Computed values

compound, functional, remark, energy at the lower step edge relative to the terrace [eV]
single Mo adatom at a close-packed step of Pd(100), GGA-PBEsol, "the adatom is metastable, as it's lower once it enters or rearranges the surface", -0.495